Ca5Ag2Bi intermetallic (I4/mcm) was studied in DFT (r2SCAN), where its elastic tensor component C11 equals 58.0 GPa, its elastic tensor component C12 equals 19.5 GPa, its elastic tensor component C13 equals 25.5 GPa, its elastic tensor component C33 equals 39.0 GPa, its elastic tensor component C44 equals 21.5 GPa and its elastic tensor component C66 equals 17.3 GPa.

Within r2SCAN+rVV10, La4As2N2Se (C2/m) is found to have an elastic tensor component C11 of 82.0 GPa, an elastic tensor component C12 of 41.8 GPa, an elastic tensor component C13 of 25.5 GPa, an elastic tensor component C22 of 110 GPa, an elastic tensor component C23 of 32.2 GPa and an elastic tensor component C33 of 50.2 GPa.

YBS3 (P21/c) was studied in DFT (r2SCAN), where its elastic tensor component C11 equals 80.4 GPa, its elastic tensor component C12 equals 47.3 GPa, its elastic tensor component C13 equals 43.1 GPa, its elastic tensor component C22 equals 100 GPa, its elastic tensor component C23 equals 45.9 GPa and its elastic tensor component C33 equals 95.6 GPa.

lanthanum zinc oxide (La2Zn2O5) (Pnma) was studied in DFT (r2SCAN), where its elastic tensor component C44 equals 46.6 GPa, its elastic tensor component C55 equals 49.6 GPa and its elastic tensor component C66 equals 46.8 GPa.

Within DFT (r2SCAN), CsCl-type NdMg is found to have an elastic tensor component C11 of 52.7 GPa, an elastic tensor component C12 of 31.6 GPa and an elastic tensor component C44 of 39.6 GPa.

C8H4CuN4NiS4 (P4_2/mmc) was studied in r2SCAN+rVV10, where its elastic tensor component C11 equals 68.8 GPa, its elastic tensor component C12 equals 19.8 GPa, its elastic tensor component C13 equals 9.5 GPa, its elastic tensor component C33 equals 30.6 GPa, its elastic tensor component C44 equals 2.5 GPa and its elastic tensor component C66 equals 0.3 GPa.

Within DFT (r2SCAN), Ta2NbW3 intermetallic (Cmmm) is found to have an elastic tensor component C44 of 62.0 GPa, an elastic tensor component C55 of 61.5 GPa and an elastic tensor component C66 of 93.2 GPa.

zirconium ruthenium silicide (Zr2RuSi2) (P4/mbm) was studied in DFT (r2SCAN), where its elastic tensor component C11 equals 261 GPa, its elastic tensor component C12 equals 179 GPa, its elastic tensor component C13 equals 116 GPa, its elastic tensor component C33 equals 267 GPa, its elastic tensor component C44 equals 122 GPa and its elastic tensor component C66 equals 125 GPa.

Within r2SCAN+rVV10, CdSnAsP (Cc) is found to have an elastic tensor component C11 of 106 GPa, an elastic tensor component C12 of 31.0 GPa, an elastic tensor component C13 of 50.9 GPa, an elastic tensor component C22 of 106 GPa, an elastic tensor component C23 of 51.0 GPa and an elastic tensor component C33 of 84.5 GPa.

cesium potassium silver antimonide (Cs3KAg2Sb2) (Pm) was studied in r2SCAN+rVV10, where its elastic tensor component C46 equals 3.5 GPa.

Within r2SCAN+rVV10, strontium lanthanum indium antimonide (Sr2LaIn2Sb4) (C2/m) is found to have an elastic tensor component C46 of -9.6 GPa.

Within DFT (r2SCAN), AgPF6 (R-3) is found to have an elastic tensor component C11 of 32.3 GPa, an elastic tensor component C12 of 11.9 GPa, an elastic tensor component C13 of 13.6 GPa, an elastic tensor component C33 of 36.0 GPa, an elastic tensor component C44 of 11.4 GPa and an elastic tensor component C14 of -5.1 GPa.

Within r2SCAN+U, copper nickel fluoride (CuNiF5) (P-1) is found to have an elastic tensor component C24 of -2.7 GPa, an elastic tensor component C25 of -2.8 GPa, an elastic tensor component C26 of -11.0 GPa, an elastic tensor component C34 of 0.0 GPa, an elastic tensor component C35 of -26.8 GPa and an elastic tensor component C36 of -7.0 GPa.

Within DFT (r2SCAN), low-temperature orthorhombic lanthanum copper oxide is found to have an elastic tensor component C44 of 65.8 GPa, an elastic tensor component C55 of 94.2 GPa and an elastic tensor component C66 of 52.6 GPa.

LaMg2Zn3 intermetallic (P6/mmm) was studied in DFT (r2SCAN), where its elastic tensor component C11 equals 101 GPa, its elastic tensor component C12 equals 33.0 GPa, its elastic tensor component C13 equals 28.9 GPa, its elastic tensor component C33 equals 135 GPa and its elastic tensor component C44 equals 45.4 GPa.

strontium manganese zirconium oxide (Sr2MnZrO6) (Fm-3m) was studied in r2SCAN+U, where its elastic tensor component C11 equals 356 GPa, its elastic tensor component C12 equals 90.6 GPa and its elastic tensor component C44 equals 97.1 GPa.

Hf5Te4 (I4/m) was studied in DFT (r2SCAN), where its elastic tensor component C11 equals 119 GPa, its elastic tensor component C12 equals 64.8 GPa, its elastic tensor component C13 equals 66.4 GPa, its elastic tensor component C33 equals 116 GPa, its elastic tensor component C44 equals 54.5 GPa and its elastic tensor component C66 equals 38.1 GPa.

Ti3Fe2In intermetallic (P4/mmm) was studied in DFT (r2SCAN), where its elastic tensor component C11 equals 196 GPa, its elastic tensor component C12 equals 53.8 GPa, its elastic tensor component C13 equals 91.6 GPa, its elastic tensor component C33 equals 150 GPa, its elastic tensor component C44 equals 66.7 GPa and its elastic tensor component C66 equals 55.5 GPa.

Within DFT (r2SCAN), CuAuSeS3 (P21/m) is found to have an elastic tensor component C11 of 36.2 GPa, an elastic tensor component C12 of 28.9 GPa, an elastic tensor component C13 of 33.8 GPa, an elastic tensor component C22 of 104 GPa, an elastic tensor component C23 of 25.4 GPa and an elastic tensor component C33 of 147 GPa.

Within DFT (r2SCAN), SnSiF6 (C2/c) is found to have an elastic tensor component C46 of 11.8 GPa.

Within r2SCAN+U, ZnCoO(PO4) (P-1) is found to have an elastic tensor component C44 of 66.7 GPa, an elastic tensor component C55 of 66.2 GPa, an elastic tensor component C66 of 53.8 GPa, an elastic tensor component C14 of 11.6 GPa, an elastic tensor component C15 of -12.1 GPa and an elastic tensor component C16 of -23.0 GPa.

Within DFT (r2SCAN), Pd4Au5Ga intermetallic (C2/m) is found to have an elastic tensor component C46 of 7.8 GPa.

PdPt3Ga4 (R3) was studied in DFT (r2SCAN), where its elastic tensor component C15 equals -1.6 GPa.

Within r2SCAN+U, Ca2FeReO6 (P21/c) is found to have an elastic tensor component C11 of 209 GPa, an elastic tensor component C12 of 109 GPa, an elastic tensor component C13 of 97.3 GPa, an elastic tensor component C22 of 215 GPa, an elastic tensor component C23 of 109 GPa and an elastic tensor component C33 of 278 GPa.